Calculated properties

Task: estimate the HSE result for a neutral cobalt vacancy (site 1 of 2) in CoMg (No. 227) (supercell of 24 atoms, under cobalt-rich conditions) (remark: doubtful: it includes the strain energy of another functional's geometry).
Answer: energy of formation -0.39 eV

Q: What does N12 give for a neutral nitrogen vacancy (site 5 of 5) in Al3Ga2N5 (No. 160) (40-atom cell, chemical potentials of the pure elements) (remark: doubtful: it includes the strain energy of another functional's geometry)?
A: The energy of formation is 4.82 eV.